DFT results

AsVO4 [I41/amd] by SevenNet-l3i5 (machine-learned potential) -> lowest optical phonon frequency at Γ (imaginary shown as negative) -269.3 cm-1
GaAlS2Se [Cm], (100) in-plane biaxial strain of +0.5% by rVV10 -> lowest optical phonon frequency at Γ (imaginary shown as negative) 87.85 cm-1
ZnO [F-43m], -2.4% uniaxial strain along [001] by r²SCAN -> lowest optical phonon frequency at Γ (imaginary shown as negative) 380.0 cm-1
cubic Cs2NaAlF6 [Fm-3m] by r²SCAN -> lowest optical phonon frequency at Γ (imaginary shown as negative) 87.28 cm-1
Mn2FeIn [F-43m] by PET-OMat-S (machine-learned potential) (remark: not the ground state) -> lowest optical phonon frequency at Γ (imaginary shown as negative) 168.8 cm-1
KLiO [F-43m] by MACE-MPA-0+D3(BJ) (machine-learned potential) -> lowest optical phonon frequency at Γ (imaginary shown as negative) 203.7 cm-1
V3Pb [Pm-3n], using the V3Pt cell parameters by HSE -> lowest optical phonon frequency at Γ (imaginary shown as negative) 88.92 cm-1
BeZn3STe3 [R3m] by MACE-MPA-0 (machine-learned potential) -> lowest optical phonon frequency at Γ (imaginary shown as negative) 34.44 cm-1
Ba2HgCu [R3m] by r²SCAN -> lowest optical phonon frequency at Γ (imaginary shown as negative) 40.08 cm-1
Mg2Zn2S3Te [Amm2], uniaxial strain ε = -2.4% along [010] by r²SCAN -> lowest optical phonon frequency at Γ (imaginary shown as negative) 50.22 cm-1, mean high-frequency relative permittivity 5.064, long-wavelength index of refraction (isotropic average) 2.250
BaSrSb2O4Cl2 [Amm2] by HSE -> lowest optical phonon frequency at Γ (imaginary shown as negative) 82.01 cm-1
Ba2Hg3Ga [Pmm2], using the Ba2Ag3Ga cell parameters by HSE -> lowest optical phonon frequency at Γ (imaginary shown as negative) 46.60 cm-1